Simulation summary

C54 TiSi2 (-3.6% biaxial strain in the (001) plane, other dimensions held) was studied in DFT-PBEsol, where its lowest zone-center optical phonon frequency (negative if imaginary) equals 203.2 cm⁻¹. Within DFT-PBEsol, W4VRu (P4/mmm) is found to have a lowest zone-center optical phonon frequency (negative if imaginary) of 83.28 cm⁻¹. Within DFT-PBEsol, CaPtO3 (Cmcm) is found to have a lowest zone-center optical phonon frequency (negative if imaginary) of 103.9 cm⁻¹, a Tr(κ_L)/3 at 300 K of 24.73 W m-1 K-1 and an orientation-averaged phonon thermal conductivity at 300 K for isotopically pure material of 25.14 W m-1 K-1. HfAg2 (P4/nmm) was studied in PET-OMat-S (machine-learned potential), where its lowest zone-center optical phonon frequency (negative if imaginary) equals 55.68 cm⁻¹. Within BEEF-vdW, AuS2I (C222_1) is found to have a lowest zone-center optical phonon frequency (negative if imaginary) of 20.79 cm⁻¹. RbScHgBr6 (P312) was studied in MACE-MPA-0 (machine-learned potential), where its lowest zone-center optical phonon frequency (negative if imaginary) equals 18.72 cm⁻¹. Within DFT-PBEsol, Ag2InAlSe4 (I-4) is found to have a lowest zone-center optical phonon frequency (negative if imaginary) of 25.30 cm⁻¹. Within DFT-PBEsol, HgRhNiIn (F-43m) is found to have a lowest zone-center optical phonon frequency (negative if imaginary) of 117.8 cm⁻¹. Within PET-OMAD-S (machine-learned potential), In3Ga2As4Sb (R3m) is found to have a lowest zone-center optical phonon frequency (negative if imaginary) of 13.01 cm⁻¹, a Tr(κ_L)/3 at 300 K of 5.710 W m-1 K-1, an in-plane (⊥ c) lattice thermal conductivity at 300 K of 6.748 W m-1 K-1, a lattice thermal conductivity parallel to c (300 K) of 3.635 W m-1 K-1 and an orientation-averaged phonon thermal conductivity at 300 K for isotopically pure material of 5.734 W m-1 K-1. RbTlCuAuI4 (C2) (-0.5% uniaxial strain along [100]) was studied in DFT-PBEsol, where its lowest zone-center optical phonon frequency (negative if imaginary) equals 19.62 cm⁻¹. Within DFT-r2SCAN, KCuCl2 (I-42d) is found to have a lowest zone-center optical phonon frequency (negative if imaginary) of 46.80 cm⁻¹, a mean high-frequency relative permittivity of 3.133 and a polarization-averaged long-wavelength refractive index of 1.770. Within DFT-r2SCAN, CsAu2RhCl6 (R-3) (at 6 GPa) is found to have a lowest zone-center optical phonon frequency (negative if imaginary) of 20.18 cm⁻¹. Cs6Te2SeS (P3) (on the lattice of Fr6Te2SeS) was studied in DFT-r2SCAN, where its lowest zone-center optical phonon frequency (negative if imaginary) equals 36.84 cm⁻¹, its mean high-frequency relative permittivity equals 3.560, its polarization-averaged long-wavelength refractive index equals 1.887 and its Δn (n_e − n_o) equals 0.028. Within SevenNet-l3i5 (machine-learned potential), NiPtAl2 (P4/mmm) (-1.6% uniaxial strain along [001]) (remark: doubtful: it relaxed to a cell whose proportions differ from the given one's by over 8%) is found to have a lowest zone-center optical phonon frequency (negative if imaginary) of 33.17 cm⁻¹. Within DFT-r2SCAN, BeZn4S5 (I-4m2) is found to have a lowest zone-center optical phonon frequency (negative if imaginary) of 73.04 cm⁻¹, a Tr(κ_L)/3 at 300 K of 20.71 W m-1 K-1, an in-plane (⊥ c) lattice thermal conductivity at 300 K of 23.07 W m-1 K-1 and an orientation-averaged phonon thermal conductivity at 300 K for isotopically pure material of 21.96 W m-1 K-1. Within DFT-HSE06, CsK3Cl4 (Cmmm) is found to have a lowest zone-center optical phonon frequency (negative if imaginary) of 47.48 cm⁻¹.